DFT results

Compound	Space group	Case	Method	Computed E_gap [eV]
HfZrMo2	Fm-3m	on the lattice of HfTaMo2	SCAN	0.0